r2SCAN meta-GGA gives the (110) face of cubic GdO (gadolinium oxide) in F4̄3m (5.7 Å film) (remark: not the ground state) a work function φ of 3.01 eV.
Measurements on VO2 (P21/c) find a work function of 4.81 eV. DFT (PBE) predicts that the (100) face of tetragonal rutile VO₂ (4.6 Å film) (remark: doubtful) has a work function φ of 5.13 eV.
PW91 gives a (100) film of Pt2GeSi (about 8 Å thick ({110} on the underlying tetragonal axes), with Pd for the outermost Ge) a work function φ of 5.01 eV.
r2SCAN meta-GGA gives the (110) surface of GdS in Fm-3m (7.8 Å film) (remark: not the ground state) a work function φ of 2.95 eV.
Experimentally, the (001) surface of Ag (Fm-3m) has a work function of 4.64 eV (fcc, single crystal, (001) face). r2SCAN meta-GGA gives the (001) face of fcc Ag (12.0 Å film) a work function φ of 4.21 eV.
DFT (PBE) gives the (11-20) surface of Sr2N in R-3m (3.9 Å film) a work function φ of 1.87 eV.
DFT (PBE) predicts that the (101̄0) face of rhombohedral TiNbRu₄Al₂ intermetallic in R3̄m (5.0 Å film) has a work function φ of 4.19 eV.
DFT (PBE) gives a film with its surfaces parallel to the (001) planes of TaSi₂ (tantalum silicide) (about 8 Å thick) a work function φ of 4.12 eV.
DFT (PBEsol) gives a neutral Bi-on-Se antisite in a sheet of BiSbSeTe₂ (20-atom cell) a work function φ of 5.00 eV.
DFT (PBE) predicts that a 2D sheet of orthorhombic ordered W₀.₅Mo₀.₅Te₂ in Pmn2₁ (4 layers) has a work function φ of 4.30 eV.
DFT (PBE) predicts that the (110) face of monoclinic NiCuSe₂S₂ in P2/m (11.6 Å film) has a work function φ of 4.96 eV.
r2SCAN meta-GGA predicts that the (010) surface of TaNb2CN2 in Imm2 (4.4 Å film) has a work function φ of 3.09 eV.
RPBE predicts that the (112̄0) face of hexagonal NbCu intermetallic in P6₃/mmc (8.0 Å film) has a work function φ of 4.45 eV.
DFT (PBEsol) predicts that the (010) face of orthorhombic Ca₂In intermetallic in Pnma (10.6 Å film) has a work function φ of 3.17 eV.
DFT (PBEsol) gives a neutral W-on-Se antisite in a sheet of WSeTe (36-atom cell) (remark: doubtful) a work function φ of 4.11 eV.
DFT-LDA gives a 2D sheet of rhombohedral GeBiSbSe₄ in R3m (1 layer) (remark: doubtful) a work function φ of 5.80 eV.